## amorphous HfO2 with 6.7 OH per 100 Å² of surface, (cyclopentadienyl)tris(dimethylamido)hafnium adsorbed on a full inhibitor layer of 1-octanethiol (bound by OctSH + OH* → C8H17S* + H2O; 4.2 per nm²), less one molecule per cell,, 1.19 nm² cell
transition-state theory on optB88-vdW//r²SCAN+rVV10 results
remark: not checked against measurements; one patch of a glass that a learned potential made; with estimated vibrations
Arrhenius activation energy of molecular desorption (250 °C): 1.10 eV
log10 of the rate constant of molecular desorption in s⁻¹ (150 °C): 6.0
log10 of the rate constant of molecular desorption in s⁻¹ (250 °C): 8.6
log10 of the rate constant of molecular desorption in s⁻¹ (350 °C): 10.2